First-principles data

Calculations on Ti$_{2}$Ge [I4/mmm] with r²SCAN+SOC yield a N(E) within ~0.2 eV of E$_{F}$ of 0.941 states/eV per atom and a total-energy difference E − E_P$\bar{6}$2m of 40.86 meV atom⁻¹.
Calculations on TiN [P$\bar{6}$2m] with r²SCAN+SOC yield a N(E) within ~0.2 eV of E$_{F}$ of 0.843 states/eV per atom.
Calculations on V$_{2}$TaSn [Cmcm] with HSE06 yield a N(E) within ~0.2 eV of E$_{F}$ of 0.569 states/eV per atom.
With r²SCAN-L, we obtain for Cd$_{6}$Ga$_{2}$N [Fm$\bar{3}$m] a N(E) within ~0.2 eV of E$_{F}$ of 0.369 states/eV per atom.
With LDA, we obtain for Cu3Au-type PtNi$_{3}$ a N(E) within ~0.2 eV of E$_{F}$ of 1.696 states/eV per atom, an average v$_{F}$ of 2.502 10⁵ m/s, a degree of spin polarisation around E$_{F}$ of -61.26 % and a largest local magnetic moment (spin contribution) of 0.684 Bohr magnetons.
Calculations on TiPt2S2Se4 [P3m1] with optB88-vdW yield a N(E) within ~0.2 eV of E$_{F}$ of 0.258 states/eV per atom.
Calculations on Sr$_{2}$SnPbSi [Pm] (lattice fixed to that of Sr$_{2}$SnSiGe) with PBEsol+D3 yield a N(E) within ~0.2 eV of E$_{F}$ of 0.326 states/eV per atom.
Calculations on NbIrP [P$\bar{6}$2m] (lattice fixed to that of ZrIrP) with PBEsol yield a N(E) within ~0.2 eV of E$_{F}$ of 0.674 states/eV per atom.
With PBEsol, we obtain for B2 PdIn ((111) in-plane biaxial strain of -1%) a N(E) within ~0.2 eV of E$_{F}$ of 0.338 states/eV per atom, an average v$_{F}$ of 10.22 10⁵ m/s, an E$_{strain}$ of 2.187 meV atom⁻¹ and a mean in-plane stress (negative in compression) of -2.329 GPa.
With r²SCAN+rVV10, we obtain for SrLaTi$_{2}$O$_{6}$ [I$\bar{4}$2m] a N(E) within ~0.2 eV of E$_{F}$ of 0.279 states/eV per atom.
Calculations on Zr4SiSn [I422] with PBEsol yield a N(E) within ~0.2 eV of E$_{F}$ of 0.522 states/eV per atom, a Voigt–Reuss–Hill shear modulus of 81.33 GPa, a polycrystalline Young's modulus (Hill) of 199.9 GPa, a C11 of 205.2 GPa, a C12 of 78.00 GPa and a C13 of 74.92 GPa.
With r2SCAN, we obtain for CoGeN$_{2}$ [P6$_{3}$/mmc] a N(E) within ~0.2 eV of E$_{F}$ of 0.669 states/eV per atom.
Calculations on B2 NiAl [Pm-3m] with r2SCAN yield a N(E) within ~0.2 eV of E$_{F}$ of 0.406 states/eV per atom and an average v$_{F}$ of 7.100 10⁵ m/s.
With BLYP, we obtain for LaZn$_{2}$Ga$_{3}$ [P6/mmm] a N(E) within ~0.2 eV of E$_{F}$ of 0.464 states/eV per atom.
Calculations on LaYPtZn [Amm2] with r2SCAN yield a N(E) within ~0.2 eV of E$_{F}$ of 0.879 states/eV per atom, an average v$_{F}$ of 3.177 10⁵ m/s, a Drude plasma energy ħω_p averaged over directions of 3.552 eV and a product of resistivity and electron mean free path, averaged over directions of 15.77 10⁻¹⁶ Ω m².
Calculations on Hf$_{2}$AlN [P6$_{3}$/mmc] (lattice fixed to that of Ti$_{2}$AlN) with LDA yield a N(E) within ~0.2 eV of E$_{F}$ of 0.321 states/eV per atom.
With OFR2, we obtain for HfZr3C2As2 [P3m1] a N(E) within ~0.2 eV of E$_{F}$ of 0.507 states/eV per atom.
With WC, we obtain for YZn$_{2}$Ge [P4/mmm] ((001) in-plane biaxial strain of +1.6%) a N(E) within ~0.2 eV of E$_{F}$ of 0.309 states/eV per atom and an average v$_{F}$ of 8.668 10⁵ m/s.
Calculations on IrNiCu [I4mm] with OFR2 yield a N(E) within ~0.2 eV of E$_{F}$ of 1.301 states/eV per atom and an average v$_{F}$ of 2.623 10⁵ m/s.
With r2SCAN, we obtain for MoV [Pm$\bar{3}$m] a N(E) within ~0.2 eV of E$_{F}$ of 0.678 states/eV per atom and an average v$_{F}$ of 6.679 10⁵ m/s.
Calculations on L12 MnNi3 [Pm-3m] (-1% uniaxial strain along [110]) with HSE06 yield a N(E) within ~0.2 eV of E$_{F}$ of 0.304 states/eV per atom, a degree of spin polarisation around E$_{F}$ of -22.48 %, a largest local magnetic moment (spin contribution) of 3.938 Bohr magnetons, an E$_{strain}$ of 0.623 meV atom⁻¹ and a uniaxial stress σ (positive in tension) of -1.978 GPa. In the lab, unstrained MnNi3 (Pm-3m) shows an ordered moment of 3.2 μB (for Mn, ordered alloy).
Calculations on AgMgSn [I4mm] with PBEsol+SOC (remark: doubtful) yield a N(E) within ~0.2 eV of E$_{F}$ of 0.366 states/eV per atom and an average v$_{F}$ of 10.29 10⁵ m/s.
With LDA, we obtain for CaMg$_{2}$Cu$_{4}$ [I4/mmm] a N(E) within ~0.2 eV of E$_{F}$ of 0.336 states/eV per atom.
Calculations on Ta3V3N4 [P4mm] with r²SCAN+SOC yield a N(E) within ~0.2 eV of E$_{F}$ of 0.407 states/eV per atom.
With HSE06, we obtain for Ta$_{2}$Se$_{5}$ [Cmmm] a N(E) within ~0.2 eV of E$_{F}$ of 0.489 states/eV per atom.
With PBEsol, we obtain for Nb3Au [P4/mmm] a N(E) within ~0.2 eV of E$_{F}$ of 0.932 states/eV per atom, an average v$_{F}$ of 3.673 10⁵ m/s, a Voigt–Reuss–Hill shear modulus of 54.16 GPa, a polycrystalline Young's modulus (Hill) of 148.5 GPa, a C11 of 261.4 GPa and a C12 of 169.1 GPa.
Calculations on LaCuGe3 [I4mm] with BEEF-vdW yield a N(E) within ~0.2 eV of E$_{F}$ of 0.365 states/eV per atom.
Calculations on MgPd5 [P-62m] with r2SCAN yield a N(E) within ~0.2 eV of E$_{F}$ of 1.144 states/eV per atom.
Calculations on In4N2PAs [Pm] (+2.25% shear strain between [010] and [001]) with HSE06 yield a N(E) within ~0.2 eV of E$_{F}$ of 0.101 states/eV per atom, an E$_{strain}$ of 0.939 meV atom⁻¹ and a τ$_{shear}$ of 0.690 GPa.
Calculations on Ni2Si3 [P63/mmc] with HSEsol yield a N(E) within ~0.2 eV of E$_{F}$ of 0.212 states/eV per atom.
Calculations on CaCuIn$_{2}$ [Cmcm] (under 2 GPa pressure) with HISS yield a N(E) within ~0.2 eV of E$_{F}$ of 0.241 states/eV per atom.
Calculations on Ni$_{2}$AuSn$_{2}$ [P3m1] (under 3 GPa pressure) with r2SCAN yield a N(E) within ~0.2 eV of E$_{F}$ of 0.372 states/eV per atom.